Simulation summary

* freestanding (111)-oriented Hf₀.₅Zr₀.₅O₂ thin film 6 cation layers thick, cut from the ferroelectric orthorhombic Pca2_1 phase, polar axis c, Hf and Zr in alternate planes, with 1 × (OH⁻ added on the positive face and H⁺ added on the negative face), doped with 2 Gd for Hf and 1 O vacancy per 45 Å² cell, dopants in the outermost cation layer at the polarization's positive face: PBEsol on r2SCAN+rVV10 geometries (remark: not checked against measurements; includes a lasting rearrangement of the host) energy of solution of bixbyite Gd₂O₃ with formation of monoclinic HfO₂ -0.896 eV per Gd